Formula & Case & Method & Remark & Result \\
\hline
Mo adatom on a freestanding 2H-WSe2 monolayer & - & r2SCAN+rVV10 + spin-orbit coupling & the same atoms are lower as another defect; such values missed their lab check & transition level above valence band (+1/0) 0.41 eV; transition level below conduction band (+1/0) 1.00 eV; transition level relative to the vacuum level (+1/0) -4.68 eV \\
a shorted capacitor of wurtzite Al0.67Sc0.33N (0001) between Hf(0001) electrodes & 8 cation planes thick, ordered alloy with zigzag chains of the rarer cation, hcp Hf strained to fit the film, single domain & PBEsol on r2SCAN+rVV10 geometries & not checked against measurements; an interface reacted; a band edge is near the Fermi level in r2SCAN+rVV10, so carriers may spill into the film & out-of-plane electric field in the film (negative if it opposes the polarization) 3.8 MV/cm \\
surface-hydroxylated m-HfO2(-111) (2.3 OH_t and 2.3 OH_br per nm²) & C atom (in C5H7O2; bonded to 3 H and C; one of 2 alike) of reacted acetylacetone (enol) (split into C5H7O2 (on Hf) and H (on O)), surface coverage 0.76 nm⁻² & r2SCAN+rVV10 & other products may be lower & shortest bond length C-H 1.09 Å; longest bond length C-H 1.10 Å; bond length C-C 1.50 Å; height above the adsorbate-free surface's top heavy atom 2.2 Å \\
dehydrated a-SiO2 surface carrying free OH groups (1.4 per nm²) alongside strained, exposed Si atoms & Hf atom (bonded to 4 O, and to O of the surface) of intact adsorbed Hf(OMe)4, surface coverage 0.69 nm⁻² & PBEsol ΔSCF on r2SCAN+rVV10 geometries & not checked against measurements; one small patch, and a learned potential made the glass; the surface is metastable, as it has a lower form; at best metastable, as a reacted form is lower; less sure for a transition metal in a compound & core-level Hf 4f7/2 binding-energy shift (relative to Hf bonded to 4 O in gaseous Hf(OMe)4) 1.45 eV \\
hydroxylated m-ZrO2(-111) slab carrying 4.5 bridging OH per nm² & reaction O-H* + HfI4 → O-HfI3* + HI, supercell area 1.33 nm², p_gas = 10 Pa & transition-state theory on HSE06-D3(BJ)//r2SCAN+rVV10 & r2SCAN+rVV10 missed its lab check on sticking probabilities; a lower path may exist; includes a rearrangement of the surface; other bonds change too & log10 of the net rate per site in s⁻¹, ignoring competing reactions (150 °C) -6.1; log10 of the net rate per site in s⁻¹, ignoring competing reactions (250 °C) -1.9; log10 of the net rate per site in s⁻¹, ignoring competing reactions (350 °C) 0.8; log10 of the net rate per site in s⁻¹, ignoring competing reactions (450 °C) 2.8 \\
reaction Mo(N(CH3)2)4* + O* → Mo(CH3NCH2)(N(CH3)2)3* + OH* on Mo(321) & - & rev-vdW-DF2 & this method missed its lab check & activation barrier from the separately adsorbed reactants 0.99 eV \\
Ruddlesden-Popper Ca3Zr2O7 & stress-free, space group Cmc21, the ideal Ruddlesden-Popper cell's axes a ≤ b & PBEsol on r2SCAN+rVV10 geometries & not checked against measurements & mean Born effective charge of O along a -2.65 e; mean Born effective charge of O along b -2.65 e; mean Born effective charge of O along c -2.55 e \\
interstitial O near the interface of amorphous HfO2 on amorphous InGaZnO4 & 1.4 Å into the amorphous InGaZnO4 from interface 1, bonded to 1 O at charge +2, bonded to 1 Ga + 3 Zn at charge -2 & TASK & one site in one model; includes a wider rearrangement of the stack; the defect moves or rebonds away from this site; the same calculation in HSE06 missed its lab check & effective correlation energy U (charge 0) 1.39 eV; effective correlation energy U (charge -1) -0.29 eV \\